Crystal & Space group & System & Method & Remark & Result \\
\hline
tetragonal Na$_3$H$_2$F & I4/mmm & - & vdW-DF & without LO-TO splitting & top zone-centre optical mode 904 cm-1 \\
orthorhombic Hg$_3$MoN$_4$ & Pmn2$_1$ & - & LDA & doubtful: it includes the strain energy of another functional's geometry & formation energy from the elements 0.31 eV per atom \\
monoclinic Rb$_2$TeBr$_4$I$_2$ & C2/m & - & DD-r2SCANH & - & calculated direct band gap 3.339 eV \\
Rb2PdF5 & P4/mmm & at 2.5 GPa & HSE06 & without LO-TO splitting & top zone-centre optical mode 555 cm-1 \\